Simulation summary

* monoclinic HfO2 [P21/c], La on Hf's site next to Y on Hf's site, charge -1, spin 1/2, about C1 symmetry, nucleus: Hf with 7 O at 2.03 to 2.30 Å, 4.0 Å from the atom with the most spin: PBEsol on HSE06 geometries (remark: this charge is never the stable one; the isotropic part lacks core polarization) isotropic hyperfine coupling constant of ¹⁷⁷Hf 3.95 MHz, dipolar ¹⁷⁷Hf hyperfine coupling constant T (A∥ = a_iso + 2T) 3.66 MHz